Simulation summary

According to DFT-HSE06, Hf on Al's site next to Zr on Al's site in wurtzite AlN (P63mc) (charge +1, spin 1/2, about C1 symmetry, nucleus: Al with 4 N at 1.86 to 1.90 Å, 3.15 Å from the atom with the most spin) (remark: the isotropic part lacks core polarization) has an isotropic component of the aluminum-27 hyperfine interaction of 12.7 MHz and an axial part b of the aluminum-27 hyperfine interaction (A∥ = A_iso + 2b) of 0.78 MHz.
According to DFT-HSE06, the point defect Ir_Al in sapphire (Al2O3) (charge +1, spin 1/2, about C3 symmetry, nucleus: Al with 6 O at 1.84 to 1.99 Å, 3.57 Å from the atom with the most spin, mean of 3 alike) (remark: the isotropic part lacks core polarization) has an isotropic component of the aluminum-27 hyperfine interaction of 1.44 MHz and an axial part b of the aluminum-27 hyperfine interaction (A∥ = A_iso + 2b) of 0.70 MHz.
At the PBEsol on HSE06 geometries level, the point defect Al_Si in tetragonal ZrSiO4 (I4_1/amd) (charge +1, spin 1, about C2 symmetry, nucleus: Al with 4 O at 1.68 to 1.79 Å, part of the defect, 1.79 Å from the atom with the most spin) (remark: a lower, rearranged state exists; not a gapped ground state in this method; the isotropic part lacks core polarization) shows an isotropic component of the aluminum-27 hyperfine interaction of -16.0 MHz and an axial part b of the aluminum-27 hyperfine interaction (A∥ = A_iso + 2b) of 0.45 MHz.